{"formula": "MoSi2", "sg": "I4/mmm", "case": "B trapped at a vacancy of Mo", "xc": "r2SCAN+rVV10 on rescaled r2SCAN geometries", "remark": "not checked against measurements", "log₁₀(N_vac/N_host) for a trapped B fraction of 0.5 at T = 100 °C": -9.9, "log₁₀(N_vac/N_host) for a trapped B fraction of 0.5 at T = 400 °C": -5.9, "log₁₀(N_vac/N_host) for a trapped B fraction of 0.5 at T = 800 °C": -4.1}
{"formula": "Ta", "sg": "Im-3m", "case": "B trapped at a vacancy", "xc": "r2SCAN+rVV10 on rescaled r2SCAN geometries", "remark": "not checked against measurements", "log₁₀(N_vac/N_host) for a trapped B fraction of 0.5 at T = 100 °C": -19.3, "log₁₀(N_vac/N_host) for a trapped B fraction of 0.5 at T = 400 °C": -11.4, "log₁₀(N_vac/N_host) for a trapped B fraction of 0.5 at T = 800 °C": -7.7}
{"formula": "cubic niobium carbide", "sg": "Fm3̄m", "case": "B bound to the Nb vacancy", "xc": "PBEsol on rescaled r2SCAN geometries", "remark": "not checked against measurements", "log₁₀(N_vac/N_host) for a trapped B fraction of 0.5 at T = 100 °C": -47.0, "log₁₀(N_vac/N_host) for a trapped B fraction of 0.5 at T = 400 °C": -26.2, "log₁₀(N_vac/N_host) for a trapped B fraction of 0.5 at T = 800 °C": -16.6}